We ran rigid-ion Morse (force field) on Ba2 O6 Ti1 Zr1 [P4/mmm] (+0.75% (001) biaxial strain) and found that its strain energy E$_s$ is 1.579 meV/atom and its mean in-plane stress (negative in compression) is 2.412 GPa.

We ran MACE-MPA-0 (machine-learned potential) on NbO2 [I41/amd] (+3% uniaxial strain along [001]) and found that its strain energy E$_s$ is 6.105 meV/atom and its tension-positive uniaxial stress is 5.263 GPa.

We ran r2SCAN on Nb3WO8 [P2/m] (+2% biaxial strain in the (001) plane, other dimensions held) (remark: doubtful) and found that its strain energy E$_s$ is 15.24 meV/atom.

When C1 Si9 [Cm] (-3.6% [001] uniaxial strain) is calculated with Tersoff (force field), the strain energy E$_s$ is 14.36 meV/atom and the tension-positive uniaxial stress is -7.223 GPa.

When Al1 Ga1 P2 [P3m1] (+0.75% [11$\bar{2}$0] uniaxial strain) is calculated with GFN1-xTB (tight binding), the strain energy E$_s$ is 0.375 meV/atom and the tension-positive uniaxial stress is 0.742 GPa.

We ran MACE-MPA-0+D3(BJ) (machine-learned potential) on LaCuOSe [P4/nmm] (+1% uniaxial strain along [100]) and found that its strain energy E$_s$ is 0.645 meV/atom and its tension-positive uniaxial stress is 1.149 GPa.

We ran PET-MAD-S 1.6 (machine-learned potential) on Al2 In1 O6 Sc1 [P2$_1$/c] (-0.5% (001) biaxial strain) and found that its strain energy E$_s$ is 0.482 meV/atom and its mean in-plane stress (negative in compression) is -1.465 GPa.

When EuGe2-type BaSi$_2$ (-1.5% (0001) biaxial strain) is calculated with PET-MAD-S 1.6 (machine-learned potential), the strain energy E$_s$ is 3.477 meV/atom and the mean in-plane stress (negative in compression) is -1.525 GPa.

When Sr3Ti2SnO9 [P4/mmm] (-2.4% uniaxial strain along [001], other dimensions held) is calculated with PBEsol, the strain energy E$_s$ is 8.494 meV/atom and the tension-positive uniaxial stress is -9.135 GPa.

When As1 B1 [P6$_3$/mmc] (+1.5% (0001) biaxial strain) is calculated with GFN1-xTB (tight binding), the strain energy E$_s$ is 12.62 meV/atom and the mean in-plane stress (negative in compression) is 7.526 GPa.

When Ca1 Mg2 Sb2 [P$\bar{3}$m1] (+1.2% (10$\bar{1}$0) biaxial strain) is calculated with PBE, the strain energy E$_s$ is 1.924 meV/atom and the mean in-plane stress (negative in compression) is 0.892 GPa.

We ran PBEsol on Al1 As1 In2 Sb2 [F222] (-1.5% (001) biaxial strain) (remark: doubtful) and found that its strain energy E$_s$ is 3.893 meV/atom.